amorphous ternary oxide containing indium and zinc in a mole ratio of 1 to 5, O atom (bonded to 4 Zn at 1.88 to 2.13 Å), non-defective cell, melt-quench realization 4 by LAK on r²SCAN geometries (remark: such values missed their lab check; a learned potential made the glass) => C_Q(¹⁷O) 3.42 MHz
all-amorphous HfO2-on-In3GaZn2O8 stack, Zn atom (bonded to 4 O at 1.91 to 2.07 Å; 2.1 Å from the defect's centre; 5.4 Å into the amorphous In3GaZn2O8 from the interface) at an O vacancy (charge 0; 4.0 Å into the amorphous In3GaZn2O8 from the interface) in a stack by HSE06 ΔSCF (remark: atoms' shifts narrowly missed their lab check; one small model of the interface; includes a wider rearrangement of the stack; atoms move off their sites; the defect has rebonded away from its first site) => core-level shift (CLS) of Zn 2p from its mean binding energy inside the pristine (defect-free) amorphous In3GaZn2O8 0.30 eV
a-LaAlO3, reaction Al-O + H2 → Al-H + H-O of one molecule with one Al-O bond, for one 1.78 Å Al–O bond chosen for a low-energy transition state, attacked Al bonded to 4 O, leaving O bonded to 3 Al and 1 La at 91°, 92° and 175° to that bond by r²SCAN on r²SCAN+rVV10 geometries (remark: the same calculation in r2SCAN+rVV10 missed its lab check on reaction energies; a learned potential made the glass; other bonds change too; the search is unsure in glasses with a metal; the attacked bond doesn't fully break) => overall reaction energy from the free gas molecule and guest-free glass to the product (negative if downhill) 0.61 eV
a single Ga adatom on Al(100) by r²SCAN+rVV10 => energy change for site exchange with a surface atom 0.343 eV
aqueous-phase oxidation of GeH2(SiH3)-SiH3 (a model cluster for SiGe) with H2O2 at the Ge-Si bond, cluster-continuum, 1 added explicit waters, etchant at 1 M, stepwise oxidative path by r²SCAN-D4/SMD//B3LYP-D4 (remark: this method missed its lab check; the change with temperature is unreliable; ωB97M-V's barriers for Ge and SiGe are far above those from measured etch rates) => log10 of the pseudo-first-order Eyring rate constant per bond in s⁻¹ at 80 °C and 1 mol/L etchant -8.4
α-AlF3(01-12) at its fivefold site, reaction Al(OiPr)2* + F* + iPrOH(g) → Al(OiPr)3* + HF(g) at a top Al atom (originally bonded to 5 F), 1.92 nm² cell by RPBE//r²SCAN+rVV10 (remark: not checked against measurements; a state may be metastable) => reaction energy of the ligand's uptake 0.94 eV
otherwise clean AlAs(110), reaction C2H5* → C2H5(g) (desorption of a radical) at a surface Al atom, a neighbouring As bears nothing, 1.36 nm² cell by r²SCAN+rVV10 (remark: not checked against measurements) => desorption energy (E_des) 1.26 eV
gaseous Ni(CO)2(N2), name: dicarbonyl(dinitrogen)nickel by CCSD(T)//ωB97X-D3(BJ) (remark: not checked against measurements; a large triples correction) => IE_v 8.38 eV, IE_ad 7.91 eV
HCOOH(ads) → COOH(ads) + H(ads) on Ru(0001) with 1.3 nm⁻² of preadsorbed hexafluoroacetylacetonate, 1.59 nm² cell, hfac: hexafluoroacetylacetonate by rev-vdW-DF2 (remark: this method missed its lab check on clean surfaces' barriers; an adsorbed state may be short-lived) => reaction barrier measured from the adsorbed reactant 0.41 eV
hexagonal palladium silicide [P-62m], interstitial C diffusion, in the direction of most rapid transport, [001] by r²SCAN+rVV10 + harmonic transition-state theory on rescaled r²SCAN geometries and vibrations (remark: not checked against measurements; one saddle of the network is mostly a move of host atoms, with an assumed prefactor; one hop wasn't confirmed by a DFT saddle, so a barrier may be higher) => log₁₀ D (D in m²/s) at 100 °C -25.2, log₁₀ D (D in m²/s) at 400 °C -16.8, log₁₀ D (D in m²/s) at 800 °C -12.9, effective activation energy of diffusivity, −kB d(ln D)/d(1/T), at 400 °C 1.39 eV, base-10 logarithm of the Arrhenius prefactor for diffusion in m²/s at 400 °C -6.4
the gas-phase protolysis Cu(dmap)2 + CH3CH(CH3)OH → Cu(CH3CH(CH3)O)(dmap) + Hdmap, Hdmap: 1-dimethylamino-2-propanol, dmap: 1-dimethylamino-2-propoxide by ωB97X-D3(BJ) => reaction entropy ΔSr (298 K, 1 bar) 31.2 J/(mol K), ZPE contribution to the enthalpy of reaction -1.8 kJ/mol
a-GeSe2, one CO molecule, bottleneck of one cell, d(center–nearest atom) = 2.44 Å in the unperturbed host, guest–host d_min = 2.56 Å for C···Se by PBE0-D3(BJ) on r²SCAN+rVV10 geometries (remark: not checked against measurements; a learned potential made the glass; a lower path may be missing; counted from a lower form of the glass) => Ea for diffusion (highest transition state on the easiest route through the glass vs. the most stable site) 1.11 eV